| Crystal | System | Method | Remark | ZPE correction to the activation energy relative to the adsorbed state [eV] | ZPE correction to the TS energy (relative to separated reactants) [eV] | Zero-point energy correction to the adsorption energy before reaction [eV] | Zero-point energy correction to the reaction energy (separated reactants to separated products) [eV] |
|---|---|---|---|---|---|---|---|
| α-cristobalite SiO2(101) with a single-silanol surface concentration of 4.9 × 10¹⁴ cm⁻² | reaction La-O-H* + ZrCl4 → La-O-ZrCl3* + HCl (next cycle's ligand exchange; following O-H* + LaCp3 → O-La(C5H5)2* + CpH and then O-La(C5H5)2* + H2O → O-La(C5H5)(OH)* + CpH and then O-La(C5H5)(OH)* + H2O → O-La(OH)2* + CpH; the grafted La is bonded to two O and two OH of the surface), 1.63 nm² cell | r²SCAN+rVV10 | the starting surface has a lower form | -0.11 | -0.05 | 0.06 | -0.08 |